Na2CuAs (space group Cmcm)
functional: r²SCAN+rVV10
magnetic moment per atom: 0.0 Bohr magnetons per atom

Ta<sub>2</sub>Ge (space group I4/mmm)
functional: r2SCAN
magnetic moment per atom: 0.0 Bohr magnetons per atom

TaAlB<sub>4</sub> (space group P6/mmm)
functional: PBEsol
magnetic moment per atom: 0.0 Bohr magnetons per atom

Ta<sub>4</sub>NbSi<sub>3</sub> (space group I4/mcm)
functional: r2SCAN
magnetic moment per atom: 0.0 Bohr magnetons per atom